HSE06+D3(BJ)//r2SCAN+rVV10 predicts that a 6-atom Sn cluster adsorbed on Si(111) whose top Si atoms each carry one CH3 (lowest form found, unreacted with the surface) (remark: the same calculation in r2SCAN+rVV10 missed its lab check) has an energy gain per atom on clustering of isolated adatoms (positive if clustering is favorable) of 2.27 eV, an energy released per atom on forming the adsorbed cluster from free gas-phase atoms (positive if exothermic) of 2.75 eV and an energy to split into supported clusters of 4 and 2 atoms of 3.83 eV.

RPBE gives the RuAl(110)-supported Zn_4 cluster (bare support) (lowest form found, unreacted with the surface) (remark: the same calculation in r2SCAN+rVV10 missed its lab check; a larger cell may hold a lower, longer shape) an energy gain per atom on clustering of isolated adatoms (positive if clustering is favorable) of 0.03 eV, a detachment energy of one atom to an isolated adatom of -0.27 eV, an energy per metal atom referenced to the bulk phase of the metal of -0.46 eV, an energy released per atom on forming the adsorbed cluster from free gas-phase atoms (positive if exothermic) of 1.20 eV and an energy to split into supported clusters of 2 and 2 atoms of -0.23 eV.

r2SCAN+rVV10 predicts that an Nb_2 cluster adsorbed on the α-cristobalite SiO2(101) surface at a coverage of 4.9 single silanols/nm² (lowest form found, unreacted with the surface) (remark: this method missed its lab check; rests on an intact structure that is metastable against reacting with the surface) has an energy gain per atom on clustering of isolated adatoms (positive if clustering is favorable) of 1.62 eV, a detachment energy of one atom to an isolated adatom of 3.24 eV, an energy per metal atom referenced to the bulk phase of the metal of 4.10 eV and an energy released per atom on forming the adsorbed cluster from free gas-phase atoms (positive if exothermic) of 2.66 eV.

rev-vdW-DF2 gives a 6-atom In cluster on bare β-Si3N4(0001) (lowest form found, unreacted with the surface) (remark: the same calculation in r2SCAN+rVV10 missed its lab check; the surface is metastable, as it has a lower form) an energy gain per atom on clustering of isolated adatoms (positive if clustering is favorable) of 0.33 eV, a detachment energy of one atom to an isolated adatom of 0.79 eV, an energy released per atom on forming the adsorbed cluster from free gas-phase atoms (positive if exothermic) of 3.23 eV, an energy to split into supported clusters of 4 and 2 atoms of 0.74 eV and an energy to split into supported clusters of 3 and 3 atoms of 1.83 eV.

rev-vdW-DF2 gives monolayer MoTe2 with an adsorbed Ru_5 cluster (lowest form found, unreacted with the surface) (remark: the same calculation in r2SCAN+rVV10 missed its lab check; an atom lies within the surface; includes the cost of raising sunken adatoms to the surface; rests on an intact structure that is metastable against reacting with the surface) an energy gain per atom on clustering of isolated adatoms (positive if clustering is favorable) of -0.15 eV and a detachment energy of one atom to an isolated adatom of 0.20 eV.

DFT-PBEsol gives a 2-atom Mn cluster on bare C54-TiSi2(001) (lowest form found, unreacted with the surface) (remark: the same calculation in r2SCAN+rVV10 missed its lab check; rests on an intact structure that is metastable against reacting with the surface; the thin slab distorts; the surface is metastable, as it has a lower form) an energy gain per atom on clustering of isolated adatoms (positive if clustering is favorable) of 0.42 eV, a detachment energy of one atom to an isolated adatom of 0.84 eV and an energy released per atom on forming the adsorbed cluster from free gas-phase atoms (positive if exothermic) of 3.50 eV.

r2SCAN+rVV10 predicts that the InP(110)-supported W_3 cluster (bare support) (lowest form found, including any reaction with the surface) (remark: this method missed its lab check; an atom lies within the surface; may include a change of the surface itself; the lowest form lies wholly beneath the top layer; it reacts with the surface, and a lower structure may well be missing) has an energy gain per atom on clustering of isolated adatoms (positive if clustering is favorable) of 0.96 eV.